HSE06 hybrid DFT predicts that rhombohedral Nb-W-Mo compound Nb$_2$W$_3$Mo$_2$ (R$\bar{3}$m, rhombohedral) has a density of states within about 0.4 eV of the Fermi energy of 0.375 states/eV per atom.